DFT results

Compound	Symmetry	Case	Functional	Result
stannite-type CuMn2InSe4	-	ε_biax = -2.25% in the (001) plane	B3LYP	cell volume per atom 25.9 Å³ per atom
ordered In0.2Al0.8N	Imm2	ε_biax = -3% in the (001) plane	r²SCAN	min. optical phonon freq. at Γ (imag. as negative) 113.0 cm^-1; κl,avg (300 K) 95.55 W/(m K); isotropic average of the lattice thermal conductivity tensor at room temperature in the absence of isotopic disorder 95.95 W/(m K)